First-principles data

compound, symmetry, method, energy of formation [eV per atom]
Mg-Mn-Rh compound Mg6MnRh5, #65, r2SCAN, -0.44
Nb-Mn-In compound Nb4Mn2In5, #10, r2SCAN, 0.00
Y-Zn-Sn compound Y3Zn4Sn2, #12, r2SCAN, -0.59
Li2Ni3F8 (lithium nickel fluoride), #12, r2SCAN+U, -2.54
RbReO2F4, #113, r2SCAN+rVV10, -2.44
Cs8At3Cl4, #12, r2SCAN+rVV10, -1.80
Ti-Cu-Au compound Ti2CuAu2, #12, r2SCAN, -0.34
SrCa2Ti2O7, P42/mnm, r2SCAN, -3.40
Sr2CrPt4Ga3, P-4m2, r2SCAN, -0.82
Ce2Te4O11Cl2, #2, r2SCAN, -1.88
Rb2MgSiS4, #70, r2SCAN+rVV10, -1.36
Ba6BiSe2I3, C2/m, r2SCAN+rVV10, -1.88
TlNdAg2S3, Pnma, r2SCAN, -1.02
Dy-V-Sn compound DyV6Sn6, #191, r2SCAN, -0.26
C10H21Br2N3, #4, r2SCAN+rVV10, -0.21
BiAuBr6 (bismuth gold bromide), #2, r2SCAN+rVV10, -0.51